ThSi2-type BaGe2 in I4_1/amd by r2SCAN meta-GGA -> real permittivity ε′ at 633 nm -2.2, imaginary relative permittivity (2nk) at 633 nm 9.9
TiNb2Ge6 in C222 by r2SCAN meta-GGA -> real permittivity ε′ at 633 nm 15, imaginary relative permittivity (2nk) at 633 nm 34
La4PdGe2 in I-42d by r2SCAN meta-GGA -> real permittivity ε′ at 633 nm 3.3, imaginary relative permittivity (2nk) at 633 nm 20
Ba2Mg4Sn3Ge in P-4m2 by r2SCAN meta-GGA -> real permittivity ε′ at 633 nm 11, imaginary relative permittivity (2nk) at 633 nm 12
Y3MgAl2 in P4/mmm by r2SCAN meta-GGA -> real permittivity ε′ at 633 nm -2.9, imaginary relative permittivity (2nk) at 633 nm 25
NbRh5Pt6 in Immm by r2SCAN meta-GGA -> real permittivity ε′ at 633 nm -17, imaginary relative permittivity (2nk) at 633 nm 33
LaRuPd2Ga4 in R-3m by r2SCAN meta-GGA -> real permittivity ε′ at 633 nm 2.8, imaginary relative permittivity (2nk) at 633 nm 17
MgIr8 in I4/mmm by r2SCAN meta-GGA -> real permittivity ε′ at 633 nm -17, imaginary relative permittivity (2nk) at 633 nm 37
Sc2PdZn6 in C2/m by r2SCAN meta-GGA -> real permittivity ε′ at 633 nm -6.5, imaginary relative permittivity (2nk) at 633 nm 16
3R-Nb2CS2 by r2SCAN+rVV10 -> real permittivity ε′ at 633 nm 9.8, imaginary relative permittivity (2nk) at 633 nm 5.5
Y3Zn4Sn2 in C2/m by r2SCAN meta-GGA -> real permittivity ε′ at 633 nm 1.1, imaginary relative permittivity (2nk) at 633 nm 18
Mg2NbRh3 in P4/mmm by r2SCAN meta-GGA -> real permittivity ε′ at 633 nm 1.2, imaginary relative permittivity (2nk) at 633 nm 17